Computed values

| compound | symmetry | system | expt. | theory | computed minimum direct band gap [eV] |
|---|---|---|---|---|---|
| Cd2 Hg1 O6 Zn3 | P3m1, No. 156 | on the lattice of Mg2HgZn3O6 | - | CAM-B3LYP | 3.256 |
| Ag2 C2 N2 O1 S1 | Pm, No. 6 | - | - | optPBE-vdW | 2.332 |
| AuAgCl6 | P312 | +1.12% shear strain between [0001] and [1-100] | - | HSE06 | 0.933 |
| P1 Rb1 Zn1 | P63/mmc, No. 194 | on the lattice of KZnP | - | HSE06 | 1.919 |
| Li1 O1 Rb1 | P4/nmm, No. 129 | on the lattice of KLiO | - | WC | 3.186 |
| Ge1 I4 Si3 Te4 | P1, No. 1 | -2.25% biaxial strain in the (010) plane | - | sX-LDA | 0.903 |
| Al1 N2 Sc1 | P-4m2, No. 115 | +1% biaxial strain in the (001) plane | - | LDA | 2.755 |
| F4 Ge1 In2 | I4/mmm, No. 139 | - | - | HSEsol+SOC | 2.556 |
| In1 P1 S3 Se1 | P1, No. 1 | +1.5% uniaxial strain along [001] | - | HISS | 3.759 |
| O1 Zn1 | - | - | band gap = 3.2 eV (wurtzite) | DD-r2SCANH | 3.345 |
| Br5 Li3 Tl2 | C2/m, No. 12 | +0.5% biaxial strain in the (001) plane | - | PBEsol | 3.181 |
| hexagonal H4NF | - | - | - | TPSSh | 7.718 |